Calculated properties

BaRuO₃ (barium ruthenium oxide) (space group P6₃mc, hexagonal), point defect F_{O}, 8.33% F / hybrid DFT (HSE06) (remark: doubtful: the cells may differ in a second way, such as a distortion that only some of them made, so their differences needn't come from the stated change) / D(E) averaged from about 0.4 eV below to about 0.4 eV above EF: 0.162 states/eV per atom
V₂SnO₆ (vanadium tin oxide) (space group P3̄1m, trigonal), point defect Va_{V}⁰, 27-atom cell / DFT (r2SCAN) / D(E) averaged from about 0.4 eV below to about 0.4 eV above EF: 0.241 states/eV per atom / spin polarization near the Fermi level: 67.38 % / net spin magnetisation per cell: 1 μB / maximum local spin moment: 0.376 μB
Sc-Pt-Ni-Sn compound ScPtNiSn (space group F4̄3m, cubic) / r2SCAN+rVV10 / D(E) averaged from about 0.4 eV below to about 0.4 eV above EF: 0.567 states/eV per atom
Y-Ni-Sn compound Y₃NiSn₅ (space group P31m, trigonal), point defect Vac_{Sn}⁰ (9-fold site), 27-atom cell / r2SCAN+rVV10 / D(E) averaged from about 0.4 eV below to about 0.4 eV above EF: 0.552 states/eV per atom